Calculated properties

According to transition-state theory on HSE06-D3(BJ)//r2SCAN+rVV10, the reaction O-H* + Ru(EtCp)2 → O-Ru(EtCp)* + EtCpH (Ru(EtCp)2 = bis(ethylcyclopentadienyl)ruthenium) at a full inhibitor layer of bis(dimethylamino)dimethylsilane (bound by SiMe2(NMe2)2 + H* → SiC4H12N* + C2H7N; 0.7 per nm²) on SiOCH, modeled as methylated amorphous SiO2 with 2.8 Si-CH3 and 1.4 OH per nm² (1.45 nm² cell, gas at 10 Pa) (remark: not checked against measurements; an unconfirmed saddle; one patch of a glass that a learned potential made; the slab may have a lower form; with estimated vibrations) has a Arrhenius activation energy of the reaction from the adsorbed state (250 °C) of 2.53 eV, a log10 of the rate constant of the reaction from the adsorbed state in s⁻¹ (250 °C) of -11.2, a log10 of the reverse rate constant in s⁻¹ (250 °C) of 8.3 and a log10 of the reaction probability per collision (250 °C) of -22.8.
At the transition-state theory on optB88-vdW//r2SCAN+rVV10 level, the reaction AsH3 → AsH2* + H* (with the H going to the surface's N, opening one of the surface's Si-N bonds) on a-Si3N4 with 4.3 NH2/nm² and 4.3 NH/nm² (1.16 nm² cell, gas at 10 Pa) (remark: r2SCAN+rVV10 missed its lab check on sticking probabilities; its edge-sharing tetrahedra may be unusually reactive; one patch of a glass that a learned potential made; the slab has a lower form) shows a Arrhenius activation energy of the reaction from the adsorbed state (250 °C) of 1.13 eV, a log10 of the rate constant of the reaction from the adsorbed state in s⁻¹ (250 °C) of 1.4, a log10 of the reverse rate constant in s⁻¹ (250 °C) of 5.1 and a log10 of the forward rate per site in s⁻¹, ignoring the reverse reaction (250 °C) of -6.3.
According to transition-state theory on r2SCAN+rVV10, the reaction benzotriazole → C6H4N3* + H* (by C-H scission) on clean W(110) surface (1.13 nm² cell, gas at 10 Pa) (remark: this method missed its lab check on sticking probabilities; with estimated vibrations) has a Arrhenius activation energy of the reaction from the adsorbed state (250 °C) of 0.62 eV, a log10 of the prefactor of the reaction from the adsorbed state in s⁻¹ (250 °C) of 13.3, a log10 of the rate constant of the reaction from the adsorbed state in s⁻¹ (250 °C) of 7.3, a log10 of the reverse rate constant in s⁻¹ (250 °C) of 2.3 and a log10 of the reaction probability per collision (250 °C) of 0.0.
At the transition-state theory on optB88-vdW//r2SCAN+rVV10 level, the reaction [CH3O3S]* + MoO2Cl2 → Cl* + [CH3O3S]MoO2Cl at a full inhibitor layer of methanesulfonic acid (bound by MeSO3H + OH* → CH3SO3* + H2O; 3.6 per nm²) on amorphous Al2O3 surface bearing 7.2 OH groups per nm² (1.11 nm² cell, gas at 10 Pa) (remark: not checked against measurements; from a constrained structure, not a true saddle; one patch of a glass that a learned potential made; the slab has a lower form; the true top may be higher; with estimated vibrations) shows a Arrhenius activation energy of the reaction from the adsorbed state (400 °C) of 0.98 eV, a log10 of the rate constant of the reaction from the adsorbed state in s⁻¹ (400 °C) of 5.9 and a log10 of the reaction probability per collision (400 °C) of -6.4.
At the transition-state theory on optB88-vdW//r2SCAN+rVV10 level, the reaction [C2H3O2]* + AlMe3 → Me* + [C2H3O2]AlMe2* (AlMe3 = trimethylaluminium) at a full inhibitor layer of acetic acid (bound by AcOH → C2H3O2* + ½ H2; 7.6 per nm²) on bare Ru(0001) (1.57 nm² cell, gas at 10 Pa) (remark: not checked against measurements; with estimated vibrations) shows a Arrhenius activation energy of the reaction from the adsorbed state (250 °C) of 1.78 eV, a log10 of the rate constant of the reaction from the adsorbed state in s⁻¹ (250 °C) of -4.1 and a log10 of the forward rate per site in s⁻¹, ignoring the reverse reaction (250 °C) of -10.4.
At the transition-state theory on r2SCAN+rVV10 level, the reaction [C5H7O2]* + HfCp2Cl2 → Cl* + [C5H7O2]Hf(C5H5)2Cl* (HfCp2Cl2 = dichlorobis(cyclopentadienyl)hafnium) at a full inhibitor layer of acetylacetone (enol) (bound by Hacac + OH* → C5H7O2* + H2O; 3.3 per nm²), less one molecule per cell, on amorphous HfO2 surface bearing 6.7 OH groups per nm² (1.19 nm² cell, gas at 10 Pa) (remark: not checked against measurements; one patch of a glass that a learned potential made; with estimated vibrations) shows a Arrhenius activation energy of the reaction from the adsorbed state (250 °C) of 1.20 eV, a log10 of the prefactor of the reaction from the adsorbed state in s⁻¹ (250 °C) of 13.4, a log10 of the rate constant of the reaction from the adsorbed state in s⁻¹ (250 °C) of 1.8, a log10 of the reverse rate constant in s⁻¹ (250 °C) of 7.3 and a log10 of the forward rate per site in s⁻¹, ignoring the reverse reaction (250 °C) of -6.3.